First-principles data

NaCoF3 (Cmcm) was studied in r2SCAN+U, where its formation energy equals -2.62 eV per atom. Within r2SCAN, Ce2GdPt3Pb3 (Amm2) is found to have a formation energy of -0.94 eV per atom. Hf4Ni4Si7 (I4/mmm) was studied in r2SCAN, where its formation energy equals -0.75 eV per atom. Tb2Ir3Ge5 (Ibam) was studied in r2SCAN, where its formation energy equals -0.80 eV per atom.